Simulation summary

When MnFe5Ga6 (space group Immm) is calculated with HSE (remark: not the ground state), the computed band gap is 0.00 eV.
We ran DD-r2SCANH on rhombohedral CdO3Sn (space group R-3c) (-2% biaxial strain in the (0001) plane) and found that its onset of strong absorption (10 per μm) is 4.662 eV, its reflectance at 589 nm is 10.19 %, its refractive index at 589 nm is 1.938, its extinction coefficient at 589 nm is 0.000, its refractive index at 193 nm is 2.122 and its extinction coefficient at 193 nm is 0.356.
We ran HSE06+D3 on C3H3BrN2O3 (space group P21/m) and found that its computed band gap is 4.32 eV.
We ran HSE on tetragonal AuCaCoSi2 (space group I-4m2) and found that its bulk modulus is 96 GPa.
When cubic CoRu2Si (space group F-43m) (on the lattice of Fe2CoSi) is calculated with LDA, the net moment is 0.38 μB/atom.
We ran MACE-MPA-0+D3(BJ) (machine-learned potential) on tetragonal Ca3In2O6 (space group I4/mmm) and found that its volume is 14.8 Å³/atom.
We ran PBEsol+DMFT on monoclinic O4RuTi (space group C2/m) and found that its largest lasting moment of a d shell in the paramagnet is 1.548 μB and its largest instantaneous moment of a d shell is 1.983 μB.
When Ta2Ni2Au (space group P4/mbm) is calculated with GGA-PBEsol, the density is 15.50 g/cm³, the mean distance to the nearest neighbour is 2.495 Å, the lattice constant a is 6.719 Å, the lattice constant c is 3.210 Å and the mean distance from the Ta site to its 6 nearest neighbours is 2.554 Å.
When triclinic C10H20N6NiO8S2 (space group P-1) is calculated with rVV10 (remark: without LO-TO splitting), the top optical phonon is 3225 cm-1.
When orthorhombic Al4AsNP2 (space group Pmm2) is calculated with PET-MAD-S 1.6 (machine-learned potential), the lowest optical phonon at the zone centre (negative if imaginary) is 109.0 cm⁻¹.
When monoclinic C14H12F4Br2N2 (space group P2_1/c) is calculated with rVV10 (remark: doubtful: two programs disagree under rVV10), the volume is 10.9 Å³/atom.
When CsErS2 (space group R-3m) is calculated with GGA-PBEsol, the net moment is 0.75 μB/atom.
We ran GGA-PBEsol on tetragonal Ba2O6SnTi (space group P4/mmm) (P4/mmm order with 33% unlike pairs) and found that its volume is 13.3 Å³/atom.
We ran HSE on Ta4Os2NiPdSn4 (space group I-4) (+1.5% biaxial strain in the (001) plane) and found that its strain normal to the (001) plane is -1.324 %.
We ran r²SCAN on Cs2U2O7 (space group C2/m) (+2.25% biaxial strain in the (001) plane, other dimensions held) (remark: without LO-TO splitting) and found that its top optical phonon is 781 cm-1.
When Cd5Zn2Se7 (space group R3m) (+1.5% biaxial strain in the (0001) plane) is calculated with HSE, the strain normal to the (0001) plane is -1.129 %.